Simulation summary

At the PBE+D2 level, Sb₃B₅N₈ in P3m1 (remark: doubtful: it includes the strain energy of another functional's geometry) shows a heat of formation of 0.2 eV/atom.